GeH4 adsorbed on α-cristobalite SiO2(101) with 2.4 OSiMe3 and 2.4 OH per nm², coverage 0.61 per nm², intact | ωB97M-V//r²SCAN+rVV10 (remark: not checked against measurements; one of several forms of this termination) | ΔE_ads (negative means binding) -0.34 eV
amorphous gallium zinc oxide with an atomic Ga:Zn ratio of 5:1, O atom (bonded to 3 Ga; to 4 Ga without the defect; 2.48 Å from the defect) at interstitial H (charge -1; as a hydroxyl; nearest metals Ga at 2.5 Å, Ga at 2.6 Å, Ga at 2.6 Å, Ga at 2.7 Å and Ga at 2.8 Å) | r2SCAN meta-GGA (remark: such values missed their lab check; a learned potential made the glass; metals trap two of the electrons, and in HSE06 such forms are almost never as stable as charge +1) | ¹⁷O quadrupole coupling C_Q (eQV_zz/h) 5.14 MHz | η_Q 0.32
CH2CH(CH)O adsorbed on Rh(211) | RPBE//rev-vdW-DF2 (remark: the same calculation in rev-vdW-DF2 missed its lab check) | E_f [CH₄(g)/H₂O(g)/H₂(g) reference] 4.76 eV
zinc-blende AlN co-doped with 8.33% Zn on the cation sublattice and 8.33% O on the anion sublattice, stress-free, one quasi-random Al44Zn4N44O4 cell | r2SCAN meta-GGA (remark: not checked against measurements) | lattice parameter a 4.383 Å
amorphous Al2O3 with 7.2 OH per nm², reaction FC6H4NH2 → C6H5FN* + H* (by N-H scission), 1.11 nm² cell | ωB97M-V//r²SCAN+rVV10 (remark: not checked against measurements; one patch of a glass that a learned potential made; the slab has a lower form) | energy change of reaction from isolated reactants to adsorbed products -0.54 eV
amorphous indium gallium zinc oxide with an atomic ratio of In:Ga:Zn = 1:1:4, O atom (bonded to 3 In and 1 Ga; to 2 In, 1 Ga and 1 Zn without the defect; 3.10 Å from the defect) at an O vacancy holding one H (charge -1; as H on metal; the missing O was bonded to 1 In and 3 Zn; nearest metals Ga at 1.5 Å, In at 1.8 Å, Zn at 2.5 Å, Zn at 2.6 Å and Zn at 3.3 Å) | r2SCAN meta-GGA (remark: not checked against measurements; a learned potential made the glass; metals trap two of the electrons, and in HSE06 such forms are almost never as stable as charge +1; without the cell's charged background, about 0.2 eV higher per unit of positive charge; with the core hole its sign may differ) | ΔE_B(O 1s, initial state) with respect to the pristine-film O average -0.27 eV | ΔE_B(O 1s, initial state) with respect to the same site in the defect-free cell -0.49 eV
vacancy-compensated Mg-doped HfO₂ (monoclinic, P21/c) with 3.12% Mg on cation sites and 1.56% vacancies on O sites, clamped to the polar phase's (111) plane at +2% biaxial strain, in its own lowest orientation, one quasi-random Hf31MgO63 cell | r²SCAN+rVV10 | average effective coordination number of Mg 5.8 | mean bond distance of Mg to its bonded neighbours 2.111 Å | average effective coordination number of Hf 6.6 | mean bond distance of Hf to its bonded neighbours 2.121 Å | average effective coordination number of O 3.4 | mean bond distance of O to its bonded neighbours 2.119 Å
amorphous indium gallium zinc oxide with an atomic ratio of In:Ga:Zn = 2:3:1, O atom (neighbours Ga at 1.90 Å (which has 5 O), Ga at 2.01 Å (5 O), In at 2.17 Å (6 O), Ga at 2.19 Å (5 O); 2.4 Å from the defect) at an O vacancy (charge +2; the missing O was bonded to 1 In and 2 Ga; nearest metals In at 2.1 Å, Ga at 2.3 Å, Ga at 2.5 Å, Ga at 2.6 Å and Ga at 3.5 Å) | r2SCAN meta-GGA (remark: such values missed their lab check; a learned potential made the glass) | ¹⁷O quadrupole coupling C_Q (eQV_zz/h) 4.31 MHz | η_Q 0.18
gaseous FeBr2(CO)⁺, sextet, cation of: dibromo(carbonyl)iron | r²SCAN-D4//ωB97X-D3(BJ) (remark: the quartet is spin-contaminated, so the true gap may differ much) | electronic energy of the quartet relative to the sextet 0.77 eV
gas-phase reaction LiH → Li + H | a collision-limit estimate on ωB97M-V//PBE0-D3(BJ) (remark: not checked against measurements) | upper-bound log10 k(p→∞) at 200 °C, with k in s⁻¹ -12.3 | upper-bound log10 k(p→∞) at 300 °C, with k in s⁻¹ -7.6 | upper-bound log10 k(p→∞) at 400 °C, with k in s⁻¹ -4.2
gaseous Cu(OH)(dmap)⁺, cation of: (1-dimethylamino-2-propoxo)(hydroxo)copper | ωB97M-V//ωB97X-D3(BJ) (remark: a ground state's spin is unsure; the ion is at best metastable) | GS spin multiplicity 3
GaN (gallium nitride), O at the N position neighboring interstitial F, charge +1, spin 1/2, about C1 symmetry, nucleus: Ga with 4 N at 1.94 Å, 1.94 Å from the atom with the most spin | r²SCAN on HSE06 geometries (remark: this charge is never the stable one; the isotropic part lacks core polarization; in a test radical the isotropic part was over 25% off the all-electron value) | gallium-69 contact hyperfine constant -83.2 MHz | ⁶⁹Ga anisotropic hyperfine parameter b (A∥ = a + 2b) -2.46 MHz
clean (001) face of TiSi₂ in the C54 structure, F atom (bonded to Ti of the surface) of reacted octafluorocyclobutane (split into F (on Ti), C4F5 (on Ti) and 2 × F (on Si and Ti)), coverage 0.64 per nm² | PBEsol ΔSCF on r²SCAN+rVV10 geometries (remark: its lab check passed, but had no case like this; the thin slab distorts; the surface is metastable, as it has a lower form; other products may be lower) | Fermi-referenced F 1s XPS binding energy calibrated to a single measured peak 683.64 eV
an interstitial N2 molecule in amorphous In-Ga oxide (In:Ga = 1:5), Fermi level at the conduction band minimum, against N2 gas | HISS (remark: a learned potential made the glass; not checked against measurements; without dispersion) | site-to-site spread (1σ) in formation energy next to voids for charge state 0 0.37 eV
cubic GaAs (gallium arsenide) (F4̄3m, No. 216), substitutional Mn on the Ga site at the (111) extrinsic stacking fault, charge -1 | r²SCAN (VASP) (remark: not checked against measurements; uncertain by about 0.005 eV from the potential step across the fault) | dopant segregation energy at the site closest to the fault plane, taken from the side of the polar fault with the lower dopant energy, negative values meaning segregation is favored 0.000 eV | dopant segregation energy at the most favorable site near the fault, taken from the side of the polar fault with the lower dopant energy, negative values meaning segregation is favored -0.021 eV
Si₃N₄ in non-crystalline form, one Kr atom, at one cell's lowest site, centred 2.68 Å from the nearest atom of the undisturbed glass, closest contact Kr to Si 2.77 Å, at rest | r²SCAN+rVV10 (remark: a learned potential made the glass) | atoms-in-molecules (AIM) charge on krypton -0.01 e | largest atomic displacement u_max (glass atoms only) 0.14 Å | host strain energy 0.26 eV